Simulation summary

crystal; space group; system; functional; remark; surface energy [J/m2]; lab value
Rb2SnO2 (100) surface; P2_12_12_1; 5.9 Å thick film; DFT-PBE; -; 0.07; -
Ca2SnO4; Pbam; (010) surface, 9.7 Å film; DFT-PBE; doubtful: it includes the strain energy of another functional's geometry; 1.25; -
zinc-blende GaAs (110) surface; F-43m; 12.1 Å thick film; WC; -; 0.71; surface energy 0.76 J/m² (single crystal, (110) face, double cantilever beam)
HfSiC2 (11-20) surface; R3m; 6.6 Å thick film; DFT-PBE; doubtful: it includes the strain energy of another functional's geometry; 1.54; -